Simulation summary

Crystal	Case	Theory	Remark	Result
gaseous Co(MeCp)(CO)2	name: dicarbonyl(methylcyclopentadienyl)cobalt	ωB97X-D3(BJ)	-	zero point energy (ZPE) 3.554 eV
gaseous Zr(vinyl)Cl3	name: trichloro(vinyl)zirconium	ωB97X-D3(BJ)	-	zero point energy (ZPE) 1.223 eV
gaseous SiOI⁺	singlet, cation of: iodooxosilicon	ωB97X-D3(BJ)	-	zero point energy (ZPE) 0.132 eV
gaseous GaMe2I⁺	doublet, cation of: iododimethylgallium	ωB97X-D3(BJ)	-	zero point energy (ZPE) 1.988 eV
gaseous SiCl2I	name: dichloroiodosilyl radical	ωB97X-D3(BJ)	-	zero point energy (ZPE) 0.122 eV
gaseous Cr(CO)4⁺	sextet, cation of: tetracarbonylchromium	ωB97X-D3(BJ)	a ground state's spin is unsure	zero point energy (ZPE) 0.776 eV
gaseous MoMeCl⁻	sextet, anion of: chloro(methyl)molybdenum	ωB97X-D3(BJ)	-	zero point energy (ZPE) 0.924 eV; lowest harmonic frequency 66 cm^-1; ω_max (harmonic) 3018 cm^-1
gaseous HfCpF	name: (cyclopentadienyl)fluorohafnium	ωB97X-D3(BJ)	-	zero point energy (ZPE) 2.325 eV
gaseous GaMe(SMe)⁻	singlet, anion of: (methanethiolato)(methyl)gallium	ωB97X-D3(BJ)	-	zero point energy (ZPE) 1.983 eV
gaseous Ge(allyl)Cl3	name: (allyl)trichlorogermane	ωB97X-D3(BJ)	-	zero point energy (ZPE) 2.062 eV
gaseous ScI2(OH)⁻	doublet, anion of: hydroxodiiodoscandium	ωB97X-D3(BJ)	-	zero point energy (ZPE) 0.351 eV; lowest harmonic frequency 42 cm^-1; ω_max (harmonic) 4036 cm^-1
gaseous InMe2(vinyl)	name: dimethyl(vinyl)indium	ωB97X-D3(BJ)	-	zero point energy (ZPE) 3.060 eV
gaseous Htfac⁻	doublet, anion of: trifluoroacetylacetone (enol)	ωB97X-D3(BJ)	-	zero point energy (ZPE) 2.641 eV
gaseous SiCl(NMe2)3	name: chlorotris(dimethylamino)silane	ωB97X-D3(BJ)	-	zero point energy (ZPE) 6.876 eV
gaseous HfHCl3	name: trichlorohydridohafnium	ωB97X-D3(BJ)	-	zero point energy (ZPE) 0.269 eV; lowest harmonic frequency 92 cm^-1; ω_max (harmonic) 1813 cm^-1
gaseous V(NEtMe)⁺	quartet, rearranged, cation of: (ethylmethylamido)vanadium	ωB97X-D3(BJ)	-	zero point energy (ZPE) 2.997 eV
gaseous SiBr(OMe)3	name: bromotrimethoxysilane	ωB97X-D3(BJ)	-	zero point energy (ZPE) 3.571 eV
gaseous GeMe3(OH)	name: hydroxytrimethylgermane	ωB97X-D3(BJ)	-	zero point energy (ZPE) 3.367 eV
gaseous Ni(MeCp)H⁺	doublet, cation of: hydrido(methylcyclopentadienyl)nickel	ωB97X-D3(BJ)	-	zero point energy (ZPE) 3.241 eV
gaseous AlCl3(NMe3)	name: trichloro(trimethylamine)aluminium	ωB97X-D3(BJ)	-	zero point energy (ZPE) 3.544 eV
gaseous SnMe3Ph⁺	doublet, cation of: trimethyl(phenyl)tin	ωB97X-D3(BJ)	-	zero point energy (ZPE) 5.396 eV
gaseous TeI4⁺	doublet, rearranged, cation of: tellurium tetraiodide	ωB97X-D3(BJ)	-	zero point energy (ZPE) 0.062 eV; lowest harmonic frequency 11 cm^-1; ω_max (harmonic) 251 cm^-1
gaseous RuF3(NH2)⁺	doublet, cation of: amidotrifluororuthenium	ωB97X-D3(BJ)	-	zero point energy (ZPE) 0.932 eV; lowest harmonic frequency 159 cm^-1; ω_max (harmonic) 3562 cm^-1
gaseous VBr⁻	quartet, anion of: vanadium monobromide	ωB97X-D3(BJ)	a ground state's spin is unsure	zero point energy (ZPE) 0.014 eV; harmonic frequency 230 cm^-1
gaseous SnH2(NCMe)	name: (acetonitrile)dihydridotin	ωB97X-D3(BJ)	-	zero point energy (ZPE) 1.601 eV
gaseous ZrPhCl3⁻	doublet, anion of: trichloro(phenyl)zirconium	ωB97X-D3(BJ)	-	zero point energy (ZPE) 2.528 eV
gaseous TiCl4(SMe2)⁻	doublet, anion of: tetrachloro(dimethyl sulfide)titanium	ωB97X-D3(BJ)	-	zero point energy (ZPE) 2.264 eV
gaseous GeH3(SMe)⁺	doublet, cation of: (methanethiolato)germane	ωB97X-D3(BJ)	-	zero point energy (ZPE) 1.685 eV
gaseous PhCHO⁻	doublet, anion of: benzaldehyde	ωB97X-D3(BJ)	-	zero point energy (ZPE) 2.921 eV
gaseous Ge(OEt)⁻	triplet, anion of: ethoxogermanium	ωB97X-D3(BJ)	-	zero point energy (ZPE) 1.879 eV
gaseous GaMe(NMe3)⁺	doublet, cation of: methyl(trimethylamine)gallium	ωB97X-D3(BJ)	-	zero point energy (ZPE) 4.340 eV
gaseous ReCl3⁻	sextet, anion of: rhenium trichloride	ωB97X-D3(BJ)	a ground state's spin is unsure; the ion may have a lower form	zero point energy (ZPE) 0.070 eV